Simulation summary

[r²SCAN] orthorhombic Sc₂ZnAl₃ (Pmm2): mean interband ε2 from 800 to 2500 nm = 29
[r²SCAN] tetragonal CaLaRh₄Ge₄ (P4/mmm): mean interband ε2 from 800 to 2500 nm = 26
[r²SCAN] orthorhombic Y₃Si₅ (Fdd2): mean interband ε2 from 800 to 2500 nm = 31
[r²SCAN] orthorhombic TiPt₆Cu₅ (Cmmm): mean interband ε2 from 800 to 2500 nm = 44
[r²SCAN] rhombohedral Sc₈As₃NS₃ (R3̄m): mean interband ε2 from 800 to 2500 nm = 15
[r²SCAN] tetragonal Pd₄Au₃Sn (I4/mmm): mean interband ε2 from 800 to 2500 nm = 33
[r²SCAN] tetragonal Zr₂Co₂Al (P4/mbm): mean interband ε2 from 800 to 2500 nm = 42
[r²SCAN] monoclinic V₁₁CrB₈ (P2/m): mean interband ε2 from 800 to 2500 nm = 45